Computed values

Calculations on the gas-phase reaction PH2(OtBu) → PH2(OH) + Me2C=CH2 with transition-state theory on PBE0-D3(BJ) (remark: not checked against measurements) yield a log10 of the high-pressure-limit rate constant in s⁻¹ at 200 °C of -8.9, a log10 of the high-pressure-limit rate constant in s⁻¹ at 300 °C of -4.8 and a log10 of the high-pressure-limit rate constant in s⁻¹ at 400 °C of -1.9.
With rev-vdW-DF2//r2SCAN+rVV10, we obtain for the reaction Hf(Me2amd)* + 3 Cl* → Hf vacancy + HfCl3(Me2amd)(g) (Me2amd = N,N'-dimethylacetamidinate) at a top Hf atom (originally bonded to 4 O and 3 Cl) on surface-chlorinated monoclinic HfO2(-111) (Cl coverage: 9.2 atoms/nm²) (simulation cell with a 1.31 nm² cross-section parallel to the surface) (remark: not checked against measurements; includes the strain of a crowded layer; may include a rearrangement of the surface) an etch product desorption energy of 1.83 eV.
With LC-ωPBE-D3(BJ)/SMD//B3LYP-D4, we obtain for Sc–O bond cleavage in Sc(OH)F(H2O)-OSc(OH)2(H2O) (a cluster model of Sc2O3) by H3PO4 in aqueous solution (3 additional explicit water molecules, 1 M etchant, pathway in which the metal first binds the incoming group) (remark: this method missed its lab check; includes the metal's uptake of water; the metal may hold too few waters; forms with a further bridge, which can be much lower, were left out) a ΔG(separated reactants → reactant complex) at 25 °C of -92.7 kJ/mol, a Gibbs free energy of the first transition state (Sc-O bond formation) relative to the separated reactants at 25 °C of -86.9 kJ/mol, a free energy of intermediate 1 (bond not yet cleaved, new ligand other than water bound to the metal) at 25 °C with respect to the separated reactants of -130.4 kJ/mol, a second-intermediate free energy referenced to the free reactants (bond not yet broken, entering group other than water bonded to the metal, 25 °C) of -104.4 kJ/mol and a relative Gibbs energy of the post-reaction complex (25 °C, separated reactants as zero) of -103.9 kJ/mol.
With LAK on r2SCAN geometries, we obtain for an In atom (bonded to 5 O; to 6 O without the defect; 2.22 Å from the defect) at an O vacancy (charge 0; the missing O was bonded to 1 In and 2 Ga; nearest metals Ga at 1.6 Å, Ga at 1.7 Å, In at 2.2 Å, In at 3.3 Å and Ga at 3.5 Å) in amorphous In-Ga mixed oxide with a molar In-to-Ga ratio of 1:2 (remark: such values missed their lab check, which had only other elements; a learned potential made the glass) a C_Q(¹¹⁵In) of 291 MHz.
Calculations on the Mg_In defect in bixbyite In2O3 (#206) (Q = +1, S = 1, In site, CN 6, avg. d(In–O) = 2.19 Å, ~C1) with HSE06 hybrid DFT (remark: a lower, rearranged state exists) yield a sum of In atomic spin populations of -0.05 electrons, a sum of Mg atomic spin populations of -0.01 electrons and a sum of O atomic spin populations of 2.06 electrons.
Calculations on an isolated pair of neutral O and Rb atoms (lowest electronic state found, classical scattering by the repulsive part of the potential, by centre-of-mass energy) with scalar-relativistic CCSD(T) (remark: not checked against measurements) yield a σ_MT(E = 100 eV) of 2.63 Å², a σ_MT(E = 300 eV) of 1.59 Å², a σ_MT(E = 1000 eV) of 0.757 Å² and a σ_MT(E = 3000 eV) of 0.335 Å².
Calculations on the gas-phase dissociative ionization e⁻ + AcOEt → CH3CHOC(O)CH3 + H⁺ + 2 e⁻ (parent molecule: ethyl acetate) with PBE0-D3(BJ)//ωB97X-D3(BJ) yield a 0 K thermochemical threshold energy of 17.56 eV.
With transition-state theory on optB88-vdW//r2SCAN+rVV10, we obtain for methoxo(methyl)bis(methylcyclopentadienyl)hafnium adsorbed on a full inhibitor layer of acetic acid (bound by AcOH → C2H3O2* + ½ H2; 7.6 per nm²), less one molecule per cell, on clean (0001) facet of Ru (surface cell area 1.57 nm², p = 10 Pa) (remark: not checked against measurements; with estimated vibrations) a base-10 logarithm of the equilibrium fractional coverage of the intact adsorbate at 250 °C, without reactions of -7.9.